Within r2SCAN+rVV10, the GeS(100) (Pnma)/CuAlO2(10-10) (P63/mmc) interface is found to have an ideal work of separation (W_sep) of 0.42 J/m², a minimum interfacial distance of 2.75 Å and an interfacial dipole of 0.12 eV.
Within r2SCAN+rVV10, the RbHoS2(0001) (R-3m)/Li3N(10-10) (P6/mmm) interface is found to have an ideal work of separation (W_sep) of 0.21 J/m², a minimum interfacial distance of 2.87 Å and an interfacial dipole of -1.16 eV.
Within r2SCAN+rVV10, the YZn(100) (Pm-3m)/Ni3S2(10-11) (R32) interface is found to have an ideal work of separation (W_sep) of 3.12 J/m², a minimum interfacial distance of 2.46 Å and a contact potential of -1.57 eV.
the TaO2(100) (P42/mnm)/MoO2(101) (P42/mnm) interface was studied in r2SCAN+rVV10, where its ideal work of separation (W_sep) equals 3.44 J/m² and its minimum interfacial distance equals 1.97 Å.
R-3m SrCN2(01-12) on P4mm PbTiO3(100) was studied in r2SCAN+rVV10, where its ideal work of separation (W_sep) equals 1.42 J/m², its minimum interfacial distance equals 2.11 Å and its interfacial dipole equals -0.87 eV.
Within r2SCAN+rVV10, the Ba3P4(010) (Fdd2)/AlGaAs2(100) (P-4m2) [zincblende (110)] interface is found to have an ideal work of separation (W_sep) of 0.98 J/m², a minimum interfacial distance of 2.41 Å and an interfacial dipole of -1.44 eV.
R-3m Bi4Se3(0001) on P4132 Nb3Al2C(100) was studied in r2SCAN+rVV10, where its ideal work of separation (W_sep) equals 1.77 J/m², its minimum interfacial distance equals 2.40 Å and its contact potential equals 0.73 eV.
the TiSi(001) (Pnma)/YVO4(100) (I41/amd) interface was studied in r2SCAN+rVV10 (remark: this method failed a lab check: work of separation), where its ideal work of separation (W_sep) equals 1.48 J/m².
Within r2SCAN+rVV10, P21/m HfSe3(001) on Ibam SiSe2(110) is found to have an ideal work of separation (W_sep) of 0.19 J/m², a minimum interfacial distance of 3.46 Å and an interfacial dipole of 0.01 eV.
the MgGeN2(010) (Pna21)/Cu2ZnSnS4(100) (I-4) interface was studied in r2SCAN+rVV10, where its ideal work of separation (W_sep) equals 1.14 J/m², its minimum interfacial distance equals 1.70 Å and its interfacial dipole equals -0.86 eV.
Within r2SCAN+rVV10, the MoS2(0001) (R3m)/Bi2MoO6(100) (Pca21) interface is found to have an ideal work of separation (W_sep) of 0.34 J/m², a minimum interfacial distance of 2.91 Å and an interfacial dipole of -0.32 eV.
the BaMg2Sb2(10-11) (P-3m1)/Ca4P2O(110) (I4/mmm) interface was studied in r2SCAN+rVV10, where its ideal work of separation (W_sep) equals 0.81 J/m², its minimum interfacial distance equals 2.02 Å and its interfacial dipole equals 1.77 eV.
Within r2SCAN+rVV10, I4/mcm Mo2B(001) on Pm-3m Pd3Sn(100) is found to have an ideal work of separation (W_sep) of 4.85 J/m², a minimum interfacial distance of 2.63 Å and a contact potential of -0.18 eV.
Within r2SCAN+rVV10, the Hf(10-10) (P63/mmc)/Y2SiO5(20-1) (C2/c) interface (remark: this method failed a lab check: work of separation) is found to have an ideal work of separation (W_sep) of 1.75 J/m².
Within r2SCAN+rVV10, P-1 In4Sn3O12(01-1) on P-3m1 ZrS2(0001) is found to have an ideal work of separation (W_sep) of 0.72 J/m², a minimum interfacial distance of 1.94 Å and an interfacial dipole of 0.13 eV.
Within r2SCAN+rVV10, NiAl(110)/C-terminated MoC(0001) is found to have a separation work of 5.03 J/m², a work of adhesion (lesser of the work of separation and twice the metal surface energy) of 4.00 J/m², an angle of contact of 0 degrees and an interfacial separation of 1.35 Å.